Calculated properties

At the PBEsol level, Mo2B3 (Cmcm) shows a formation enthalpy of -0.45 eV per atom.

At the r2SCAN level, Nb2CrRh (P4/mmm) shows a formation enthalpy of -0.16 eV per atom.

According to GAM, Sr2Zn2In4SnPb (P4mm) (2/2 SL) (remark: doubtful: it includes the strain energy of another functional's geometry) has a formation enthalpy of 0.07 eV per atom.

At the PBEsol level, Ta3Ti3Ge2 (R32) (1 + 1 superlattice) shows a formation enthalpy of -0.33 eV per atom.

At the PBEsol level, PtCo4 (I4/m) shows a formation enthalpy of -0.03 eV per atom.

At the MACE-MPA-0 (machine-learned potential) level, TiAlRu (Pmmm) (1 + 1 superlattice) shows a formation enthalpy of -0.55 eV per atom.

According to LDA, BaC2 (C2/m) has a formation enthalpy of 0.21 eV per atom. In the lab, BaC2 (I4/mmm) shows a formation enthalpy of -0.26 eV/atom (298 K).

At the SevenNet-0 (machine-learned potential) level, CoRhIn4 (Pmmm) (1 + 1 superlattice) shows a formation enthalpy of -0.18 eV per atom.

At the PBEsol level, ZnGeP2 (R3m) shows a formation enthalpy of -0.13 eV per atom. In the lab, ZnGeP2 (I-42d) shows a formation enthalpy of -0.251 eV/atom.

According to LDA, Ti2Pd3Pt3 (R-3m) (1/1 SL) (remark: doubtful: it includes the strain energy of another functional's geometry) has a formation enthalpy of -0.79 eV per atom.

According to MACE-MPA-0 (machine-learned potential), Y2Pt2NiPdIn2 (P3m1) (1/1 SL) has a formation enthalpy of -0.80 eV per atom.

According to r2SCAN, delta-VN has a formation enthalpy of -1.18 eV per atom. Experiment gives VN (Fm-3m) a formation enthalpy of -217.3 kJ/mol (B1).

At the r2SCAN level, ZrMoMgC (P63mc) shows a formation enthalpy of -0.27 eV per atom.

At the r2SCAN level, MoRuSi (Pnma) shows a formation enthalpy of -0.40 eV per atom.

At the PBEsol level, Li2TaNbO4 (P-3m1) (2 + 2 superlattice) shows a formation enthalpy of -2.51 eV per atom.

At the PBEsol level, Pd6SnPb (R-3m) (2/2 SL) shows a formation enthalpy of -0.42 eV per atom.